Simulation summary

Crystal	Space group	Theory	Remark	Maximum zone-center phonon frequency (no LO-TO splitting) [1/cm]
Fe-Co-Pt-Ni compound FeCoPtNi	Pmmm, no. 47	PET-OMat-S (machine-learned potential)	without LO-TO splitting	239